| compound | system | method | remark | ²⁹Si isotropic hyperfine coupling constant [MHz] | ²⁹Si anisotropic HFCC A_aniso (A∥ = A_iso + 2A_aniso) [MHz] |
|---|---|---|---|---|---|
| Si | O_{i}–Zn_{Si} center, charge -1, spin 1/2, about Cs symmetry, nucleus: Si with 4 Si at 2.35 to 2.36 Å, 7.27 Å from the atom with the most spin | HSE06 hybrid DFT | the isotropic part lacks core polarization | -34.4 | -3.66 |